TaW3C4 in Pm-3m by DFT (r2SCAN) (remark: doubtful: the cell and its end members may not have kept one structure) => ΔH_mix relative to TaC (Fm-3m) and WC (Fm-3m) -13.52 meV per atom